Task: estimate the HSE06 result for Hf on K's site in K2HfH6 (space group P-62m).
Answer: (3+/2+) defect level above the top of the valence band 2.65 eV, (3+/2+) defect level below the bottom of the conduction band 2.23 eV, (2+/+) defect level above the top of the valence band 3.40 eV, (2+/+) defect level below the bottom of the conduction band 1.49 eV, (+/0) defect level above the top of the valence band 3.50 eV and donor ionization energy (+/0) 1.39 eV

Task: estimate the r²SCAN+rVV10 with HSE06 band edges result for a native phosphorus interstitial (P_i) in ordered InAs0.875P0.125 (space group F-43m).
Answer: (+/0) defect level above the top of the valence band 0.32 eV and donor ionization energy (+/0) 0.22 eV

Q: What does r²SCAN with HSE06 band edges give for S on Cl's site in UO2Cl2 (space group Pnma)?
A: The (3+/+) defect level above the top of the valence band is 0.76 eV, the (3+/+) defect level below the bottom of the conduction band is 2.67 eV, the (+/0) defect level above the top of the valence band is 1.98 eV, the donor ionization energy (+/0) is 1.45 eV, the acceptor ionization energy (0/-) is 2.11 eV and the (0/-) defect level below the bottom of the conduction band is 1.32 eV.

Task: estimate the HSE06 result for substitutional phosphorus on the selenium site (P_Se) in Ga2TeSe4 (space group I4/m).
Answer: (+/0) defect level above the top of the valence band 0.10 eV, donor ionization energy (+/0) 2.10 eV, acceptor ionization energy (0/-) 0.39 eV and (0/-) defect level below the bottom of the conduction band 1.81 eV